Calculated properties

orthorhombic Ta3N5, vacancy: N3
functional: r2SCAN, with the LDA for the positron, unrelaxed
positron lifetime with N3 missing: 202 ps